With r2SCAN ΔSCF on r2SCAN+rVV10 geometries, we obtain for an F atom (in C5H2F6O2; bonded to C; one of 6 alike) of reacted hexafluoroacetylacetone (enol) (turned into C6H5F6O2 (with CH3 from the slab, on Si)) on trimethylsilylated α-cristobalite SiO2(101) (2.4 OSiMe3/nm², 2.4 OH/nm²) (adsorbed at a surface density of 0.61 × 10¹⁴ per cm²) (remark: not checked against measurements; one of several forms of this termination; other products may be lower) a F 1s binding energy shift with respect to F bonded to C in Hhfac vapor, average of 6 like atoms of -1.47 eV, an initial-state part of the F 1s shift (relative to F bonded to C in gaseous Hhfac, a mean over 6 such atoms) of -1.08 eV and a final-state (screening) part of the F 1s shift (relative to F bonded to C in gaseous Hhfac, a mean over 6 such atoms) of -0.39 eV.
With PBEsol ΔSCF on r2SCAN+rVV10 geometries, we obtain for an F atom (bonded to 2 In of the surface; F-surface In 2.20 to 2.24 Å; one of 2 alike) of reacted NF3 (split into NO (with O from the slab, on O) and 3 × F (on In)) on clean (111) facet of bixbyite-structured In2O3 (adsorbed at a surface density of 0.56 × 10¹⁴ per cm²) (remark: not checked against measurements; other products may be lower) an E_B(F 1s) − E_B(F 1s, F bonded to N in NF3 gas) of -5.87 eV.
Calculations on an F atom (in C5HF4O2; bonded to C; one of 4 alike) of reacted hexafluoroacetylacetone (enol) (split into C5HF4O2 (on Ti), 2 × F (on Ti) and H (on Ti)) on clean Ti(0001) (adsorbed at a surface density of 0.84 × 10¹⁴ per cm²) with RPBE ΔSCF on r2SCAN+rVV10 geometries (remark: not checked against measurements; other products may be lower) yield a core-level F 1s binding-energy shift (relative to F bonded to C in gaseous Hhfac, a mean over 6 such atoms, after adding the adsorbate-free surface's work function) of -2.06 eV.
Calculations on an F atom (bonded to Mo, and to Hf of the surface; one of 3 alike) of intact adsorbed MoF6 on amorphous HfO2 surface at a coverage of 6.7 F atoms per nm² (adsorbed at a surface density of 0.84 × 10¹⁴ per cm²) with PBEsol ΔSCF on r2SCAN+rVV10 geometries (remark: not checked against measurements; one small patch, and a learned potential made the glass; the surface is metastable, as it has a lower form; a bond of the surface opens) yield an E_B(F 1s) − E_B(F 1s, F bonded to Mo in MoF6 gas) of -2.45 eV.
Calculations on an F atom (bonded to Ta; F-Ta 1.87 Å) of intact adsorbed TaF5 on bare, unpassivated (110) RuAl (adsorbed at a surface density of 1.00 × 10¹⁴ per cm²) with PBEsol ΔSCF on r2SCAN+rVV10 geometries (remark: not checked against measurements) yield a ΔE_B(F 1s) + Φ(adsorbate-free surface), relative to the average over 5 F bonded to Ta in gaseous TaF5 of -3.50 eV.
Calculations on an F atom (in C5HF6O2; bonded to C; one of 6 alike) of reacted hexafluoroacetylacetone (enol) (split into C5HF6O2 (on Ti) and H (on O)) on bare anatase TiO2(101) (coverage 0.86 per nm²) with r2SCAN ΔSCF on r2SCAN+rVV10 geometries (remark: not checked against measurements; other products may be lower) yield a F 1s binding energy shift with respect to F bonded to C in Hhfac vapor, average of 6 like atoms of -1.07 eV, an initial-state part of the F 1s shift (relative to F bonded to C in gaseous Hhfac, a mean over 6 such atoms) of -0.07 eV and a final-state (screening) part of the F 1s shift (relative to F bonded to C in gaseous Hhfac, a mean over 6 such atoms) of -1.00 eV.
Calculations on an F atom (bonded to Mo, and to 2 Zn of the surface) of intact adsorbed MoF6 on fluorinated wurtzite ZnO(10-10) with 11.9 F per nm² (adsorbed at a surface density of 0.75 × 10¹⁴ per cm²) with PBEsol ΔSCF on r2SCAN+rVV10 geometries (remark: not checked against measurements; the surface is metastable, as it has a lower form; partly dissociated, with a bond stretched by over 18%; at best metastable, as a reacted form is lower; a bond of the surface opens) yield an E_B(F 1s) − E_B(F 1s, F bonded to Mo in MoF6 gas) of -1.10 eV.
With PBEsol ΔSCF on r2SCAN geometries, we obtain for F on O's site next to a vacancy of O in ZrSiO4 (I41/amd) (charge -1, atom: F with 2 Zr at 2.09 to 2.28 Å, 1 O at 2.42 Å and 1 Si at 2.42 Å, part of the defect) (remark: such values missed their lab check, which had only other elements) a F 1s core-level shift with respect to F_O in the +1 charge state of -3.34 eV.
With r2SCAN ΔSCF on r2SCAN+rVV10 geometries, we obtain for an F atom (bonded to C; F-C 1.34 Å; one of 3 alike) of intact adsorbed hexafluoroacetylacetone (enol) on clean Ru(0001) (adsorbed at a surface density of 0.99 × 10¹⁴ per cm²) (remark: not checked against measurements) a core-level F 1s binding-energy shift (relative to F bonded to C in gaseous Hhfac, a mean over 3 such atoms, after adding the adsorbate-free surface's work function) of -1.88 eV, an initial-state part of the F 1s shift (relative to F bonded to C in gaseous Hhfac, a mean over 3 such atoms, after adding the adsorbate-free surface's work function) of 0.35 eV and a final-state (screening) part of the F 1s shift (relative to F bonded to C in gaseous Hhfac, a mean over 3 such atoms, after adding the adsorbate-free surface's work function) of -2.23 eV.
With PBEsol ΔSCF on r2SCAN+rVV10 geometries, we obtain for an F atom (bonded to C) of intact adsorbed CF2 on Mo(110), with half a layer of O in threefold hollows (2×1) (coverage 0.89 per nm²) (remark: not checked against measurements) a BE(F 1s) + Φ(adsorbate-free surface) − BE(F 1s, F bonded to C in CF2 gas) of -4.66 eV.
With r2SCAN ΔSCF on r2SCAN+rVV10 geometries, we obtain for an F atom (bonded to Ge of the surface; accepting an H bond from O) of reacted XeF2 (split into Xe (with no bond to the surface), F (on Ge) and F (on Si)) on (100) surface of Si0.5Ge0.5 with each dimer capped by OH at silicon and H at germanium, the groups alternating sides along the row (adsorbed at a surface density of 0.82 × 10¹⁴ per cm²) (remark: not checked against measurements; one random arrangement of the alloy; other products may be lower) an E_B(F 1s) − E_B(F 1s, F bonded to Xe in XeF2 gas) of -2.40 eV, a ΔBE_initial(F 1s) vs. F bonded to Xe in XeF2(g) of -0.68 eV and a final-state component ΔE_final of the F 1s shift from F bonded to Xe in XeF2 gas of -1.72 eV.
With r2SCAN ΔSCF, we obtain for a substitutional nitrogen impurity at the oxygen site complexed with a substitutional fluorine impurity at the oxygen site in rock-salt magnesium oxide (charge 0, atom: F with 6 Mg at 2.14 to 2.28 Å, part of the defect) (remark: such values missed their lab check, which had only other elements) a F 1s core-level shift with respect to F_O in the +1 charge state of -0.56 eV, an initial-state component of the F 1s XPS chemical shift, referenced to fluorine substituting for oxygen in the +1 charge state of -0.53 eV and a final-state relaxation contribution to the F 1s BE shift (reference: F on the O sublattice at charge +1) of -0.03 eV.
Calculations on an F atom (in ClFH; bonded to Cl) of reacted ClF3 (split into ClF (on H) and 2 × F (on Ge)) on Ge(100)-(2×1) with two H atoms per dimer, one at each end (adsorbed at a surface density of 0.78 × 10¹⁴ per cm²) with r2SCAN ΔSCF on r2SCAN+rVV10 geometries (remark: not checked against measurements; other products may be lower; less sure, as electrons probably drifted into a level that the hole pulls down) yield an E_B(F 1s) minus mean E_B of the 3 F bonded to Cl in gaseous ClF3 of -6.33 eV and a final-state component of the F 1s core-level shift (CLS) vs. F bonded to Cl in gas-phase ClF3, mean of 3 such atoms of -3.28 eV.
With PBEsol ΔSCF on r2SCAN+rVV10 geometries, we obtain for an F atom (bonded to B; accepting an H bond from N; one of 3 alike) of intact adsorbed BF3 on NH/TiN(111) (1 ML, bulk-continuation N sites) (adsorbed at a surface density of 1.08 × 10¹⁴ per cm²) (remark: not checked against measurements; an idealized termination) a BE(F 1s) + Φ(adsorbate-free surface) − BE(F 1s, F bonded to B in BF3 gas) of -6.53 eV.